Calculated properties

Crystal	Space group	Functional	Remark	net spin moment [μB/atom]	measured
PrY	R-3m	PBE	not the ground state	1.32	-
HgCr₂S₄	Fd-3m	HSE06	-	0.86	saturation moment per atom = 0.78 μB (spinel, in a saturating field, metamagnetic, spiral order in zero field)